La3AlO (Pm-3m, No. 221) by r2SCAN -> density of states within about 0.4 eV of the Fermi level 0.651 states/eV per atom, shear modulus (Hill average) 41.00 GPa, Young's modulus (Hill average) 103.2 GPa, elastic constant C11 133.4 GPa, elastic constant C12 40.01 GPa, elastic constant C44 37.58 GPa
YScIn2N4 (R3m, No. 160), -2% [0001] uniaxial strain by r2SCAN -> volume 12.7 Å³/atom
SrAgAs (P63/mmc, No. 194) by PBEsol (remark: without LO-TO splitting) -> highest zone-center phonon frequency 183 cm-1
Zn2SeTe (R-3m, No. 166) by PBEsol -> density of states within about 0.2 eV of the Fermi level 0.326 states/eV per atom, mean Fermi velocity 6.273 10⁵ m/s, shear modulus (Hill average) 31.73 GPa, Young's modulus (Hill average) 83.04 GPa, elastic constant C11 111.0 GPa, elastic constant C12 52.99 GPa